Computed values

* Sb(N3)3 (R-3, No. 148): r²SCAN+rVV10 E_f 0.56 eV/atom
* Ta8WN9 (R3m, No. 160): r2SCAN meta-GGA ρ 15.17 g/cm3, energy relative to competing phases 43 meV atom⁻¹, cohesive energy 7.59 eV/atom, DOS at the Fermi level 0.09 per eV per atom